formula  space group  theory  result
B1 Ca2 Pd6 Zn1  R-3m  r²SCAN  colour CIELAB (L*) 81; colour CIELAB (a*) 1; colour CIELAB (b*) 4; colour CIELAB (C*) 4
tetragonal Sr<sub>2</sub>Pt<sub>4</sub>Zn<sub>3</sub>Si  P-4m2  r²SCAN  states at the Fermi level per eV per atom of its element (Sr 4d) 0.45; states at the Fermi level per eV per atom of its element (Pt 5d) 0.25; states at the Fermi level per eV per atom of its element (Zn 3d) 0.009; states at the Fermi level per eV per atom of its element (Si 3p) 0.83
orthorhombic SrRh<sub>2</sub>H<sub>7</sub>  Cmmm  r²SCAN  interband ε2 (0.5 eV) 8.3; interband ε2 (0.75 eV) 7.1; interband ε2 (1 eV) 6.5; interband ε2 (1.25 eV) 4.4; interband ε2 (1.5 eV) 4.9; interband ε2 (2 eV) 7.0
hexagonal RaTl<sub>3</sub>  P6<sub>3</sub>/mmc  r²SCAN  states at the Fermi level 0.55 per eV per atom
V2O3F3  Cm  r2SCAN+U+rVV10  bulk modulus 61 GPa
tetragonal LaMg<sub>2</sub>GaGe  I4mm  r²SCAN  log moment slope with log volume 3.08; hydrostatic bulk modulus 61.3 GPa
tetragonal Mg<sub>3</sub>MnAu<sub>12</sub>  P4/mmm  r²SCAN  formation energy -0.34 eV per atom
tetragonal Pd<sub>2</sub>Pt<sub>9</sub>Au  P4/mmm  r²SCAN  electrons per atom (filled shells, Pd 4d) 9.2; band centre from the Fermi level (filled shells, Pd 4d) -2.83 eV; electrons per atom (filled shells, Pt 5d) 8.9; band centre from the Fermi level (filled shells, Pt 5d) -3.20 eV; electrons per atom (filled shells, Au 5d) 9.7; band centre from the Fermi level (filled shells, Au 5d) -4.38 eV
trigonal Tl<sub>2</sub>AgGdI<sub>6</sub>  P-3  HSE06  theoretical band gap 3.16 eV
tetragonal Tl<sub>3</sub>MnCl<sub>5</sub>  I4/mcm  HSE06  theoretical band gap 3.92 eV
cubic La<sub>6</sub>Sb<sub>4</sub>O<sub>12</sub>Te<sub>3</sub>  Fd-3m  r²SCAN  volume 19.4 Å³ per atom
C10H24Mn2O14  P-1  r2SCAN+rVV10  nearest neighbours (H–O) 0.99 Å; nearest neighbours (H–C) 1.09 Å; nearest neighbours (C–O) 1.25 Å; nearest neighbours (Mn–O) 2.09 Å
KHgIn3  I4mm  r²SCAN  permittivity at 633 nm (ε1) -1.1; permittivity at 633 nm (ε2) 23
tetragonal WCr<sub>3</sub>  P4/mmm  r²SCAN  mean Bader basin volume (W) 17.9 Å³; mean Bader basin volume (Cr) 11.8 Å³
monoclinic AuAsF<sub>6</sub>  C2/c  r2SCAN shifted to the HSE06 gap  refractive index at 589 nm (along b) 1.56; refractive index at 589 nm (along a) 1.57; refractive index at 589 nm (perpendicular to the ab plane) 1.58
triclinic C<sub>10</sub>H<sub>14</sub>Cd<sub>2</sub>Cl<sub>4</sub>CuN<sub>4</sub>O<sub>8</sub>  P-1  r2SCAN+rVV10  mean Bader charge (Cl) -0.66 e
K2Tl2PbCl6  C2/m  r2SCAN + spin-orbit coupling  valence spin splitting 0.00 meV; valence spin splitting coefficient α 0.00 eV Å; conduction spin splitting 0.00 meV; conduction spin splitting coefficient α 0.00 eV Å
orthorhombic Fe<sub>3</sub>Co  Cmmm  r²SCAN  reflectance (450 nm) 52 %; reflectance (550 nm) 54 %; reflectance (633 nm) 57 %; reflectance (650 nm) 58 %
Cs2CaMgAs2  P-4m2  r2SCAN + spin-orbit coupling  valence spin splitting 0.00 meV; conduction spin splitting 0.00 meV; conduction spin splitting coefficient α 0.05 eV Å
tetragonal Y<sub>3</sub>AuGa<sub>12</sub>  P4/mmm  r²SCAN  permittivity at 633 nm (ε1) -14; permittivity at 633 nm (ε2) 35
tetragonal MnFe  P4/mmm  r²SCAN  site moments (Fe) 2.72 μB
monoclinic Na<sub>3</sub>Tl<sub>3</sub>CrBr<sub>8</sub>  C2/m  r2SCAN+U+rVV10  mean Bader basin volume (Na) 9.6 Å³; mean Bader basin volume (Tl) 32.4 Å³; mean Bader basin volume (Cr) 13.1 Å³; mean Bader basin volume (Br) 39.0 Å³
rhombohedral Na<sub>4</sub>HoSc<sub>3</sub>Se<sub>8</sub>  R-3m  r²SCAN  electron mass (in the ab plane) 0.69 m_e; electron mass (along c) 1.3 m_e
rhombohedral Ca<sub>3</sub>GaN<sub>3</sub>  R3m  r²SCAN  formation energy -0.87 eV per atom
monoclinic Zr<sub>6</sub>Nb<sub>2</sub>O<sub>17</sub>  C2  HSE06  theoretical band gap 4.46 eV
monoclinic LiMn(SO<sub>4</sub>)(OH)  P2<sub>1</sub>/c  r2SCAN+U  field gradient Vzz (S) 1.00 ×10²¹ V/m²; field gradient's asymmetry (S) 0.83; quadrupole coupling size (S) 1.67 MHz; highest NQR line (S) 0.925 MHz
beta-TiFeH  Pmma  r²SCAN  unscreened plasma energy of free electrons 3.91 eV; least unscreened plasma energy over polarisations 3.64 eV; lowest plasmon 12.66 eV; sunlight absorbed by an opaque piece 47 %; daylight through a 10 nm film 26 %; width of hyperbolic range 0.00 eV
triclinic C<sub>13</sub>H<sub>9</sub>ClN<sub>2</sub>O<sub>2</sub>S  P-1  r2SCAN+rVV10  energy above hull 291 meV/atom; cohesive energy 5.15 eV/atom; density 1.66 g/cm³
orthorhombic HfZr<sub>2</sub>Cu<sub>4</sub>Si<sub>4</sub>  Immm  HSE06  theoretical band gap 0.00 eV
triclinic BaCaCo<sub>2</sub>F<sub>8</sub>  P-1  r2SCAN+U  field gradient Vzz (Ba) 7.60 ×10²¹ V/m²; field gradient's asymmetry (Ba) 0.85; quadrupole coupling size (Ba) 43.4 MHz; highest NQR line (Ba) 24.1 MHz; field gradient Vzz (Ca) 2.10 ×10²¹ V/m²; field gradient's asymmetry (Ca) 0.85
tetragonal BaCa<sub>3</sub>Pt  I4mm  r2SCAN+rVV10  absorption of a small sphere in water (400 to 700 nm) 47 μm²/μm³; absorption of a small sphere in water (700 to 1350 nm) 6.6 μm²/μm³
tetragonal RaGdCuO<sub>2</sub>(BO<sub>3</sub>)  P4bm  r²SCAN  nearest neighbours (B–O) 1.38 Å; nearest neighbours (Cu–O) 1.92 Å; nearest neighbours (Gd–O) 2.43 Å; nearest neighbours (Ra–O) 2.81 Å